Computed values

According to r²SCAN, a Pt₃Ba electrode on amorphous HfO₂ (remark: a learned potential made the glass; this method failed a lab check: effective work function on HfO₂) has an effective workfunction Φ_eff of 4.070 eV.

At the r2SCAN+rVV10 level, Pnma YCrO3(001) on Pm-3m SrTiO3(110) shows an ideal work of separation (W_sep) of 3.30 J m-2, a smallest cross-interface atomic separation of 1.90 Å and a potential step due to the interface dipole of -0.17 eV.